Calculated properties

LaAl3O6 [C2/c], (001) surface, 10.9 Å film
functional: HSE06 hybrid DFT
electron affinity χ: 1.79 eV

GaAl2As3 [Pmn2_1, #31]
functional: DFT (PBEsol)
remark: without LO-TO splitting
top zone-centre optical mode: 373 1/cm

Ca2In2S5 [P-3m1, #164], atomically thin sheet, layer number N = 1
functional: PET-OMAD-S+D3(BJ) (machine-learned potential)
cleavage energy: 0.44 J/m2

Tl2SnF2Br2Cl2 [C2/m, #12]
functional: rev-vdW-DF2
cell volume per atom: 26.3 Å3/atom

MgTi3Co4 [R-3m, #166], Ru(Co) (next to 6 Co, 1 Mg and 7 Ti), 1 of 16 replaced
functional: DFT (PBEsol)
N(E) within ~0.4 eV of E_F: 0.755 states/eV per atom
spin polarization near the Fermi level: 19.14 %
cell spin magnetic moment: 5.804 μB
largest local spin magnetic moment μ_spin: 0.588 μB

rock-salt InSe [Fm-3m]
functional: HSE12s
calculated electronic band gap: 0.00 eV
measured: InSe (phase not stated): band gap = 1.27 eV (single crystal, n-type, long-wavelength photoresponse cut-off, photocurrent spectrum cut-off)

Pd3Au3Cu2 [Immm]
functional: HSE12
N(E) within ~0.2 eV of E_F: 0.159 states/eV per atom

Ag12AlSn3 [P4/mmm, #123], Au(Ag) (site 1 of 5), with 4.17% gold
functional: DFT (PBEsol)
N(E) within ~0.4 eV of E_F: 0.294 states/eV per atom

Mg5ZnO6 [R3]
functional: HSE06 hybrid DFT
calculated largest spacing between adjacent energy levels near the Fermi level: 4.588 eV
calculated ε(lowest unoccupied) − ε(highest occupied): 4.588 eV

ordered Sn0.1875Si0.3125Ge0.5 [R3m, #160], P(Ge) (site 4 of 8), with 12.5% phosphorus
functional: EV93
N(E) within ~0.4 eV of E_F: 0.106 states/eV per atom

Zr2AgAl2 [P4/mbm, #127]
functional: DFT (PBEsol)
formation energy from the elements: -0.39 eV per atom

Sc3Ru3Ge2Si [P-62m, #189]
functional: r2SCAN meta-GGA
N(E) within ~0.2 eV of E_F: 0.244 states/eV per atom

(110)-oriented Ru3PtGeSi3 surface [P4mm, #99], t_film = 6.3 Å
functional: MACE-MPA-0 (machine-learned potential)
specific surface energy: 1.02 J/m2

ZnAlPS, thin (11-20)-oriented layer, thickness ≈ 13 Å, indices referred to the ordered cell
functional: r2SCAN meta-GGA
calculated minimum vertical band gap: 2.391 eV

(11-20)-oriented SrMgAgZn surface [R3m, #160], t_film = 4.7 Å
functional: WC
remark: doubtful
work function φ: 2.59 eV

MoPdSe4 [P2_1/c, #14]
functional: r2SCAN meta-GGA
remark: doubtful: a missing or small moment may come from starting with too little spin, or none
cell volume per atom: 19.6 Å3/atom

Sr2Pd2Bi3 [C2/m, #12]
functional: HSE06 hybrid DFT
calculated electronic band gap: 0.00 eV

ordered Cd0.6Zn0.4Se0.2Te0.5S0.3 [Pm, #6]
functional: Stillinger-Weber (force field)
cell volume per atom: 27.5 Å3/atom

(0001)-oriented neptunium(III) chloride surface [P6_3/m, #176], t_film = 10.5 Å
functional: DFT (PBEsol)
largest local spin magnetic moment μ_spin: 3.749 μB

Ca4Ga2N [I41/amd], (110) surface, 8.4 Å film
functional: HSE06 hybrid DFT
calculated electronic band gap: 0.00 eV

Sr2Pd [I4/mcm], (100) surface, 3.7 Å film
functional: HISS
work function φ: 2.45 eV

kesterite Cu2ZnGeTe4, Sc(Cu) (site 2 of 2), 1 of 8 replaced
functional: r2SCAN meta-GGA
cell parameter a: 6.094 Å
lattice constant c: 12.15 Å
average bond length at the dopant site (4 nearest neighbors): 2.781 Å
ΔV_atom/V_atom: 3.651 %

ordered Sn0.5Ge0.25Si0.25O2 [Imm2, #44], F(i)^×, relative to the pure elements, supercell of 36 atoms
functional: PBEsol+D3(BJ)
remark: doubtful: it includes the strain energy of another functional's geometry
defect formation energy: 1.41 eV

AgSbGa2S5, Ru substituting for Sb in a sheet, 1 in 4
functional: r2SCAN meta-GGA
largest local spin magnetic moment μ_spin: 0.122 μB